[HISS] wurtzite-derived ZnSiN₂, biaxially strained by -0.5% in the (001) plane: computed band gap = 5.88 eV
[PET-MAD-S 1.6+D3(BJ) (machine-learned potential)] HgAlSBr (No. 156): formation energy = -0.97 eV per atom
[r2SCAN] LiPbBr3 (P21/m): static dielectric constant = 11.3
[HISS] D022-type Ni₃Al (remark: doubtful: it relaxed to a cell whose proportions differ from the given one's by over 8%): computed band gap = 0.00 eV; vs experiment: Ni3Al (Cu3Au type, Pm-3m): band gap = 0 eV (a metal, no gap)
[r2SCAN] Mg₄SSe₂Te (No. 160) (remark: without LO-TO splitting): highest zone-center phonon = 365 cm⁻¹
[r2SCAN] Cd₂SeTe (No. 160), +1% uniaxial strain parallel to [0001]: lattice constant a = 4.476 Å, lattice constant c = 22.22 Å, density = 5.574 g/cm³, mean distance to the nearest neighbour = 2.709 Å, shortest distance from Se to its first shell of neighbours = 2.663 Å, longest distance from Se to its first shell of neighbours = 2.710 Å
[MACE-MPA-0 (machine-learned potential)] Hf₂V₃Ag (No. 166): bulk modulus = 129 GPa
[rVV10] ZrSn₂S₂Se₄ (No. 164): lowest optical phonon at the zone centre (negative if imaginary) = 22.00 cm⁻¹